Formula	Symmetry	System	Functional	Result
Zr₂NbCN₂	P3m1	-	r2SCAN	formation energy -1.49 eV/atom
LiZnP	F-43m	at 3 GPa	HSE06	calculated smallest direct gap 2.850 eV
calcite CaCO₃	R3̄c	-	r²SCAN+rVV10	electron effective mass 1.85 m_e
CsCl-type CsBr	-	-	PBEsol	volume 38.3 Å³/atom